Computed values

We ran PBEsol on Hf3Pt in #194 and found that its density of states within about 0.2 eV of the Fermi level is 1.026 states/eV per atom.

We ran revPBE on ordered Zr0.5Ti0.5Si in #31 ((001) biaxial strain, ε = -1.5%) and found that its density of states within about 0.2 eV of the Fermi level is 0.305 states/eV per atom.

When ordered Ta0.5Nb0.5C in #123 is calculated with r2SCAN, the density of states within about 0.2 eV of the Fermi level is 0.322 states/eV per atom, the mean Fermi velocity is 9.058 10⁵ m/s, the shear modulus (Hill average) is 225.8 GPa, the Young's modulus (Hill average) is 550.3 GPa, the elastic constant C11 is 615.4 GPa and the elastic constant C12 is 223.4 GPa.

When ordered Co2Hf0.5Zr0.5Si2 in #12 (under biaxial strain of +2% in the (010) plane, other dimensions fixed) is calculated with r2SCAN, the density of states within about 0.2 eV of the Fermi level is 0.454 states/eV per atom, the energy relative to the unstrained cell is 15.07 meV/atom and the mean in-plane stress, positive in tension is 8.700 GPa.